## TaW intermetallic (Cmmm), (010)-oriented surface, t_film = 11.6 Å
GGA-PBE results
surface formation energy: 2.73 J/m²

## scandium aluminum indium nitride (Sc4AlInN6) (C2/m), (010)-oriented surface, t_film = 4.7 Å
PET-OMat-S (machine-learned potential) results
surface formation energy: 2.72 J/m²

## α-Zr (P63/mmc), (0001) surface, 12.8 Å film
MACE-MPA-0 (machine-learned potential) results
surface formation energy: 1.46 J/m²
expt.: Zr (α (hcp), P63/mmc): mean surface energy = 1.9 J/m²

## (111) face-centered cubic ruthenium metal surface, t_film = 13.0 Å
WC results
remark: doubtful: it includes the strain energy of another functional's geometry
surface formation energy: 2.70 J/m²